First-principles data

Pd2NiSi4 in #12 / r²SCAN-L (remark: doubtful: it includes the strain energy of another functional's geometry) / formation energy from the elements: -0.22 eV/atom